DFT results

Formula  System  Theory  Core-level Ru 3d5/2 binding energy (from the Fermi level, calibrated to one measured line) [eV]  Core-level Ru 3d5/2 binding-energy shift (relative to the substrate's own line) [eV]
clean Ru(0001)  surface Ru atom (bonded to 9 Ru, and to O of the adsorbate; level with the adsorbate-free surface's top heavy atom; one of 2 alike) beside intact adsorbed acetone, coverage 0.99 per nm²  RPBE ΔSCF on r²SCAN+rVV10 geometries  279.72  -0.28